Simulation summary

| Crystal | Case | Theory | Remark | Result |
|---|---|---|---|---|
| amorphous Si3N4 with 4.3 NH2 and 4.3 NH per nm² | reaction [C7H5O2]* + MoCl5 → Cl* + [C7H5O2]MoCl4 at a full inhibitor layer of benzoic acid (bound by PhCOOH + NH2* → C7H5O2* + NH3; 4.3 per nm²), less one molecule per cell,, 1.16 nm² cell, gas at 10 Pa | transition-state theory on rev-vdW-DF2//r²SCAN+rVV10 | not checked against measurements; its edge-sharing tetrahedra may be unusually reactive; one patch of a glass that a learned potential made; the slab has a lower form; with estimated vibrations | log10(k/s⁻¹) from the adsorbed state at 400 °C -5.1 |
| amorphous HfO2 with 6.7 OH per nm² | reaction [C5H7O2]* + Hf(NMe2)4 → NMe2* + [C5H7O2]Hf(NMe2)3* (Hf(NMe2)4 = tetrakis(dimethylamido)hafnium) at a full inhibitor layer of acetylacetone (enol) (bound by Hacac + OH* → C5H7O2* + H2O; 3.3 per nm²), less one molecule per cell,, 1.19 nm² cell, gas at 10 Pa | transition-state theory on ωB97M-V//r²SCAN+rVV10 | not checked against measurements; from a constrained structure, not a true saddle; one patch of a glass that a learned potential made; the constraint may raise the top; with estimated vibrations | log10(k/s⁻¹) from the adsorbed state at 250 °C -8.7 |
| H-capped silicon (100)-(2×1) surface, one H on each atom of the dimers | reaction AcOH → OAc* + H* (by O-H scission, opening one of the surface's Si-Si bonds; AcOH = acetic acid), 1.18 nm² supercell, gas pressure 10 Pa | transition-state theory on HSE06-D3(BJ)//r²SCAN+rVV10 | r2SCAN+rVV10 missed its lab check on sticking probabilities; with estimated vibrations | log10(k/s⁻¹) from the adsorbed state at 250 °C -2.1 |
| clean Cu(111) surface | reaction [C8H20NSi]* + HfCp(NMe2)3 → NMe2* + [C8H20NSi]Hf(C5H5)(NMe2)2* (HfCp(NMe2)3 = (cyclopentadienyl)tris(dimethylamido)hafnium) at a full inhibitor layer of butyl(dimethylamino)dimethylsilane (bound by SiMe2(nBu)(NMe2) → SiC8H20N* + ½ H2; 1.3 per nm²), less one molecule per cell,, 1.48 nm² supercell, gas pressure 10 Pa | transition-state theory on optB88-vdW//r²SCAN+rVV10 | not checked against measurements; from a constrained structure, not a true saddle; with estimated vibrations | log10(k/s⁻¹) from the adsorbed state at 250 °C -13.6 |
| a-WO3 with 4.1 OH/nm² (W native oxide model) | reaction O-H* + HfCp2Cl2 → O-Hf(C5H5)Cl2* + CpH (HfCp2Cl2 = dichlorobis(cyclopentadienyl)hafnium), 1.46 nm² supercell, gas pressure 10 Pa | transition-state theory on HSE06-D3(BJ)//r²SCAN+rVV10 | r2SCAN+rVV10 missed its lab check on sticking probabilities; a lower path may exist; one patch of a glass that a learned potential made; with estimated vibrations | log10(k/s⁻¹) from the adsorbed state at 250 °C -1.3 |
| a-MoO3 surface (4.1 OH nm⁻²) representing the native oxide of molybdenum | reaction O-H* + MoOF4 → O-MoF4(OH)*, 1.46 nm² supercell, gas pressure 10 Pa | transition-state theory on HSE06-D3(BJ)//r²SCAN+rVV10 | r2SCAN+rVV10 missed its lab check on sticking probabilities; an upper limit; from a constrained structure, not a true saddle; one patch of a glass that a learned potential made; with estimated vibrations | log10(k/s⁻¹) from the adsorbed state at 250 °C 0.1 |
| clean Mo(110) surface | reaction Ta(NMe2)5 → TaC8H24N4* + C2H6N* (Ta(NMe2)5 = pentakis(dimethylamido)tantalum), 1.12 nm² supercell, gas pressure 10 Pa | transition-state theory on rev-vdW-DF2//r²SCAN+rVV10 | this method missed its lab check on sticking probabilities; the adsorbed molecule has a nearly broken bond; the saddle may be that of another motion; with estimated vibrations | log10(k/s⁻¹) from the adsorbed state at 250 °C 3.0 |
| bare TiN(100) | reaction Si2Cl6 → Si(SiCl3)Cl2* + Cl*, 1.16 nm² cell, gas at 10 Pa | transition-state theory on optB88-vdW//r²SCAN+rVV10 | r2SCAN+rVV10 missed its lab check on sticking probabilities; a lower path may exist; an unconfirmed saddle; the adsorbed molecule has a nearly broken bond; with estimated vibrations | log10(k/s⁻¹) from the adsorbed state at 250 °C 10.2 |
| amorphous Al2O3 with 7.2×10¹⁴ OH/cm² | reaction AlMe3 → AlMe2* + Me* (AlMe3 = trimethylaluminium) at a full inhibitor layer of (dimethylamino)trimethylsilane (bound by SiMe3(NMe2) + H* → SiC3H9* + C2H7N; 2.7 per nm²), less one molecule per cell,, 1.11 nm² supercell, gas pressure 10 Pa | transition-state theory on rev-vdW-DF2//r²SCAN+rVV10 | not checked against measurements; from a constrained structure, not a true saddle; one patch of a glass that a learned potential made; the slab has a lower form; with estimated vibrations | log10(k/s⁻¹) from the adsorbed state at 250 °C -7.8 |
| amorphous Ta2O5 with 4.7×10¹⁴ OH/cm² | reaction O-H* + MoO2Cl2 → O-MoOCl2(OH)* at a full inhibitor layer of acetic acid (bound by AcOH + OH* → C2H3O2* + H2O; 3.9 per nm²), less one molecule per cell,, 1.27 nm² supercell, gas pressure 10 Pa | transition-state theory on rev-vdW-DF2//r²SCAN+rVV10 | not checked against measurements; from a constrained structure, not a true saddle; one patch of a glass that a learned potential made; the slab has a lower form; with estimated vibrations | log10(k/s⁻¹) from the adsorbed state at 400 °C 1.9 |
| bare W(110) | reaction SiMe3Cl → SiMe3* + Cl* (SiMe3Cl = chlorotrimethylsilane), 1.13 nm² cell, gas at 10 Pa | transition-state theory on optB88-vdW//r²SCAN+rVV10 | r2SCAN+rVV10 missed its lab check on sticking probabilities | log10(k/s⁻¹) from the adsorbed state at 250 °C 6.6 |
| α-cristobalite SiO2(101) with a surface Si-H density of 4.9 nm⁻² | reaction HfCl4 → HfCl3* + Cl* (opening one of the surface's Si-O bonds), 1.63 nm² supercell, gas pressure 10 Pa | transition-state theory on optB88-vdW//r²SCAN+rVV10 | r2SCAN+rVV10 missed its lab check on sticking probabilities; with estimated vibrations | log10(k/s⁻¹) from the adsorbed state at 250 °C -3.1 |
| Si0.5Ge0.5(100)-(2×1) slab with one H adsorbed on each atom of the surface dimers | reaction Ge-H* + Si2H6 → Ge-SiH2(SiH3)* + H2, 1.22 nm² supercell, gas pressure 10 Pa | transition-state theory on rev-vdW-DF2//r²SCAN+rVV10 | this method missed its lab check on sticking probabilities; one random arrangement of the alloy | log10(k/s⁻¹) from the adsorbed state at 250 °C -4.6 |
| bare Co(0001) | reaction SiMe2(NMe2)2 → SiMe2(NMe2)* + NMe2* (SiMe2(NMe2)2 = bis(dimethylamino)dimethylsilane), 0.84 nm² cell, gas at 10 Pa | transition-state theory on optB88-vdW//r²SCAN+rVV10 | r2SCAN+rVV10 missed its lab check on sticking probabilities; crowded by its periodic images; with estimated vibrations | log10(k/s⁻¹) from the adsorbed state at 250 °C 3.0 |
| amorphous InGaZnO4 with 6.9 OH per nm² | reaction O-H* + Ru(tmm)(CO)3 → O-Ru(CO)3(tmm·H)* (Ru(tmm)(CO)3 = tricarbonyl(trimethylenemethane)ruthenium) at a full inhibitor layer of butanethiol (bound by BuSH + OH* → C4H9S* + H2O; 5.2 per nm²), 1.16 nm² cell, gas at 10 Pa | transition-state theory on rev-vdW-DF2//r²SCAN+rVV10 | not checked against measurements; from a constrained structure, not a true saddle; one patch of a glass that a learned potential made; the slab has a lower form; with estimated vibrations | log10(k/s⁻¹) from the adsorbed state at 250 °C -36.2 |
| Cu2O(100) with a bridging OH density of 5.6 nm⁻², as a model of the native oxide on Cu | reaction O-H* + RuCpEt(CO)2 → O-Ru(C5H5)(CO)2* + C2H6 (RuCpEt(CO)2 = dicarbonyl(cyclopentadienyl)(ethyl)ruthenium), 1.43 nm² supercell, gas pressure 10 Pa | transition-state theory on optB88-vdW//r²SCAN+rVV10 | r2SCAN+rVV10 missed its lab check on sticking probabilities; with estimated vibrations | log10(k/s⁻¹) from the adsorbed state at 250 °C -2.9 |